compound  space group  theory  result
Cd3ZnTe4  Pmm2  rSCAN  electron effective mass 0.09 electron masses
BaCaZn2Sn2  P-3m1  vdW-DF3-opt2  volume 27 Å³ per atom
tetragonal NiAu  P4/nmm, tetragonal  DFT-PBEsol  magnetic moment 0.3 μB per atom
Ti5WSb2  P-4m2  DFT-PBEsol  shear modulus (Hill average) 24.45 GPa; Young's modulus (Hill average) 69.60 GPa; elastic constant C11 227.7 GPa; elastic constant C12 120.6 GPa; elastic constant C13 98.74 GPa; elastic constant C33 269.8 GPa